DD-r2SCANH predicts that BaPb2Te3 (P-3m1, trigonal) has a calculated band gap of 1.84 eV.
PET-OMat-S (machine-learned potential) gives Hf2InN (R-3m, rhombohedral) a volume of 17.0 Å³ per atom.
PET-OMAD-S (machine-learned potential) gives K2CdSiTe4 (Fmm2, orthorhombic) (+0.75% equibiaxial strain in (010)) a strain energy per atom of 0.452 meV atom⁻¹ and a mean in-plane normal stress in the tension-positive convention of 0.304 GPa.
DFT (r2SCAN) predicts that MgYCu2 (P6_3/mmc, hexagonal) (pressure: 20 GPa) has a volume of 15.4 Å³ per atom.
DFT (PBEsol) gives Ba2SiSSe3 (P2_1/m, monoclinic) a volume of 28.6 Å³ per atom.
MACE-MPA-0 (machine-learned potential) predicts that KCrF2Cl2 (P4/mmm) (remark: not the ground state) has a min. optical phonon freq. at Γ (imag. as negative) of 80.68 cm-1.
SOGGA11 predicts that IrPd3Ge4 (Pm, monoclinic) has a DOS near E_F (about ±0.2 eV) of 0.259 states/eV per atom.
As measured, Co0.25Ni0.75 (alloy, Fm-3m) has a saturation moment per atom of 0.89 μB. DFT (r2SCAN) gives L12 CoNi3 (remark: doubtful: the run may have ended in a false, metastable or unconverged electronic or spin state) a net magnetic moment μ of 1.05 μB/atom.
HISS gives Y3Cu3SeS5 (P31m) a m_e* of 0.85 m0.
DFT-LDA gives CsNa2Cl3 (P-3m1, trigonal) a calculated direct band gap of 4.463 eV.
hybrid DFT (HSE06) gives Ti4W5 (I4/mmm, tetragonal) (uniaxially strained by +2.4% along [100]) a DOS near E_F (about ±0.2 eV) of 0.811 states/eV per atom, a strain energy per atom of 4.245 meV atom⁻¹ and a stress along the uniaxial loading direction (positive for tension) of 4.576 GPa.
DFT (r2SCAN) predicts that SrTaNO2 (Pmc2_1, orthorhombic) (remark: doubtful: two programs disagree under PBEsol) has a reflectance (589 nm) of 22.03 % and an absorption index k at 193 nm of 1.326.
DFT (r2SCAN) gives Al5Ga2P6As (R3m) a calculated band gap of 1.61 eV.
r2SCAN+rVV10 predicts that ordered SnZn0.5Cd0.5Te2 (P3m1, trigonal) (ε_biax = +2% in the (0001) plane, all other strains zero) has a mean nearest-neighbour (NN) spacing of 2.793 Å, a minimum first-shell coordination distance d_min of Te of 2.635 Å and a longest Te–neighbour distance in the first coordination sphere of 2.966 Å.
AM05 predicts that Rh5Al3 (Cmmm, orthorhombic) (ε_biax = +1% in the (001) plane, all other strains zero) has a DOS near E_F (about ±0.2 eV) of 0.696 states/eV per atom.
DFT (r2SCAN) gives CoMo11 (Immm) a volume of 15.4 Å³ per atom.